First-principles data

When atomic B adsorbed on Rh(111) precovered with 23.8 B per nm² (1.01 nm² cell) is calculated with r²SCAN+rVV10//rev-vdW-DF2 (remark: the same calculation in rev-vdW-DF2 missed its lab check on clean surfaces; the surface itself rearranges; the layer has a lower arrangement that the search missed; the slab's lower magnetic state isn't used), the formation energy (against BH3(g) and H2(g)) is -1.99 eV and the change in adsorption energy from the clean surface (positive if weaker) is -0.55 eV.
When substitutional Ce in diamond (carbon) (zero net charge) is calculated with DFT-HSE06 (remark: from a small supercell, whose images affect the defect strongly), the on-site force constant of Ce (in any direction) is 35.0 eV/Å².